Within HSE12s, Ta on the Hf site ($\mathrm{Ta_{Hf}}$) in Al$_2$CoHf (P4/mmm, No. 123) (substituted fraction x = 1/8) (remark: doubtful) is found to have a total magnetization of the cell of 14.55 Bohr magnetons.
Within vdW-DF-cx+SOC, Ag on the Zn site ($\mathrm{Ag_{Zn}}$) in zinc molybdenum oxide (P2/c, No. 13) (substituted fraction x = 1/4) (remark: doubtful: the moment doesn't fit the electron count, so bands are partly filled on this k-mesh) is found to have a total magnetization of the cell of 0.723 Bohr magnetons, a maximum local spin moment of 0.299 Bohr magnetons and a magnitude of the largest atomic orbital magnetic moment of 0.078 Bohr magnetons.
A neutral vacant As site ($\mathrm{Va_{As}}$) (site 2 of 5) in Al$_3$GaInAs$_5$ (Cm, No. 8) (30 atoms per supercell) was studied in DFT (PBEsol) (remark: doubtful), where its total magnetization of the cell equals 0.333 Bohr magnetons and its maximum local spin moment equals 0.036 Bohr magnetons.
Within r2SCAN meta-GGA, a neutral Se vacancy (next to 2 Mg, 3 Na and 1 Zr) in Na2MgZrSe4 (P2/m) (32-atom cell) is found to have a total magnetization of the cell of 0.001 Bohr magnetons and a maximum local spin moment of 0.001 Bohr magnetons.
Hf on the Ga site ($\mathrm{Hf_{Ga}}$) in chalcopyrite CGSe (I$\bar{4}$2d, No. 122) (doped with 12.5% hafnium) was studied in DFT (PBEsol) (remark: doubtful: the moment doesn't fit the electron count, so bands are partly filled on this k-mesh), where its total magnetization of the cell equals 0.831 Bohr magnetons and its maximum local spin moment equals 0.341 Bohr magnetons.
Within r2SCAN+rVV10, neutral interstitial H ($\mathrm{H_{i}}$) in VBa$_2$PO$_7$ (Cm, No. 8) (33 atoms per supercell) is found to have a total magnetization of the cell of 1 Bohr magnetons and a maximum local spin moment of 0.722 Bohr magnetons.
Within r2SCAN+rVV10, substitutional Mo ($\mathrm{Mo_{Se}}$) in t-elemental selenium (doped with 5.56% molybdenum) is found to have a total magnetization of the cell of 2.052 Bohr magnetons and a maximum local spin moment of 1.520 Bohr magnetons.
Cd on the Ga site ($\mathrm{Cd_{Ga}}$) (6-fold site) in Ga$_2$GeO$_5$ (Pnnm, No. 58) (substituted fraction x = 1/8) was studied in DFT (PBEsol) (remark: doubtful), where its total magnetization of the cell equals 0.500 Bohr magnetons and its maximum local spin moment equals 0.113 Bohr magnetons.